First-principles data

antiperovskite SrPt3P / DFT (r2SCAN) / density: 12.68 g/cm³ / energy above competing phases: -48 meV/atom / states at Fermi level: 0.45 per eV per atom
InSn7 (P-43m) / DFT (r2SCAN) / density: 5.56 g/cm³ / energy above competing phases: 33 meV/atom / cohesive energy: 3.12 eV/atom / states at Fermi level: 0.35 per eV per atom
AsNTeO7 (C2, monoclinic) / r2SCAN+D4 / density: 4.16 g/cm³ / energy above competing phases: 83 meV/atom
NaMgVO4 (Cmcm, orthorhombic) / hybrid DFT (HSE06) / computed least direct gap: 5.33 eV
NaIrP2O7 (P-31c, trigonal) / DFT (r2SCAN) / highest vibration at Γ, without the longitudinal shift: 1167 cm⁻¹
LuAu2In (Fm-3m, cubic) / DFT (r2SCAN) / width of the hyperbolic range of photon energy: 0.00 eV / chroma C*: 15 / lightness L*: 91 / redness a*: -3 / yellowness b*: 15 / least plasma energy over polarisations: 6.81 eV
LiRuO2 (Pnnm) / DFT (r2SCAN) / width of the hyperbolic range of photon energy: 0.81 eV / chroma C*: 9 / lightness L*: 73 / redness a*: 4 / yellowness b*: 7 / least plasma energy over polarisations: 2.22 eV
KAsO2 (Pbcm, orthorhombic) / r2SCAN, averaged at 300 K / mean hole mass: 7.21 mₑ
Mg3N2 (R-3c, rhombohedral) / DFT (r2SCAN) / formation energy: -0.87 eV/atom; vs experimental value: Mg3N2 (Ia-3): formation enthalpy = -462 kJ/mol (298 K)
SrPb4Be16Ti4O29 (Cm, monoclinic) / hybrid DFT (HSE06) / computed least direct gap: 3.34 eV / computed band gap with spin-orbit coupling: 3.24 eV
K2Cd(SeO3)2 (R-3m, rhombohedral) / hybrid DFT (HSE06) / computed least direct gap: 5.68 eV
Pd9HgTlPb (I4mm, tetragonal) / DFT (r2SCAN) / net magnetic moment: 0.00 μB/atom